Calculated properties

| formula | case | method | remark | specific resistance added to the clean boundary's [fΩ m²] | specific resistance [fΩ m²] | mean electron reflection probability [%] | Landauer conductance per area [×10¹⁵ S/m²] |
|---|---|---|---|---|---|---|---|
| Co at the Σ7(321)[-111] symmetric tilt GB in fcc Ir | occupying Ir lattice sites, 3.62 solutes per nm² | LDA + Landauer transport | the same calculation in r2SCAN missed its lab check on pure metals' clean boundaries; what a magnetic solute adds depends strongly on the functional; may not be converged | 0.061 | 0.775 | 61.1 | 0.7882 |
| carbon impurity in the Σ = 5 (001) twist grain boundary of bcc tungsten | interstitial solute, 1.99×10¹⁴ atoms/cm² | PBEsol + Landauer transport | the same calculation in r2SCAN missed its lab check on pure metals' clean boundaries; may not be converged | -0.060 | 1.83 | 63.9 | 0.3482 |